1T-CrTe2 (space group P-3m1)
functional: SevenNet-l3i5 (machine-learned potential)
remark: doubtful: it includes the strain energy of another functional's geometry
formation energy: -0.22 eV per atom

Al₄Ga₂S₃Se₉Tl₆ (space group Cm)
functional: r²SCAN+D3(BJ)
volume per atom: 27.0 Å³ per atom

AlAs (aluminium arsenide), point defect V_Al⁰, 54-atom cell
functional: PBE+D3
remark: doubtful: the moment doesn't fit the electron count, so bands are partly filled on this k-mesh
total spin moment per cell: 1.249 μB
maximum local spin moment: 0.094 μB

wurtzite SiGe (space group P63mc), (11-20) surface, 7.9 Å film, hydrogen-capped
functional: HSE06@PBE
CBM depth below vacuum: 2.78 eV

CuO (space group P42/mmc)
functional: DFT (PBE)
a-axis lattice constant: 2.952 Å
unit cell dimension c: 5.161 Å

4H-gold, (0001) slab, 7.2 Å film
functional: DFT (PBE)
remark: doubtful
density of electronic states g(E) within roughly 0.2 eV on either side of the Fermi level: 0.318 states/eV per atom

lonsdaleite (carbon) (space group P6₃/mmc), (101̄1) slab, 12.5 Å film, hydrogen-capped
functional: optB88-vdW
E_vac − E_VBM: 3.34 eV

PtSeTe (space group P3m1), point defect In_Pt, 1 in 9
functional: DFT (PBE)
density of electronic states g(E) within roughly 0.4 eV on either side of the Fermi level: 0.285 states/eV per atom

MoN₂V (space group P6̄m2)
functional: r2SCAN meta-GGA
formation energy: -0.86 eV per atom

NiAs-type scandium monotelluride, point defect Ti_Sc, under +1% of biaxial strain in the (0001) plane, 1 in 18
functional: r2SCAN meta-GGA
density of electronic states g(E) within roughly 0.4 eV on either side of the Fermi level: 0.670 states/eV per atom
spin polarization near EF: 1.66 %
total spin moment per cell: 1.67 μB
maximum local spin moment: 1.464 μB

zinc-blende CdS (space group F-43m)
functional: PET-OMAD-S+D3(BJ) (machine-learned potential)
VRH shear modulus G: 15.47 GPa
Young's modulus (Voigt–Reuss–Hill average): 42.98 GPa
stiffness matrix element C11: 75.70 GPa
stiffness matrix element C12: 59.27 GPa
stiffness matrix element C44: 23.60 GPa
polycrystalline Poisson's ratio ν (Hill average): 0.389
expt.: CdS (P63mc): Young's modulus 45 GPa, Poisson's ratio 0.38; CdS (hexagonal, P63mc): shear modulus 15 GPa (293 K, polycrystal average from single-crystal data)

AlIn₂O₆Sc (space group R3)
functional: DFT (PBE)
volume per atom: 11.8 Å³ per atom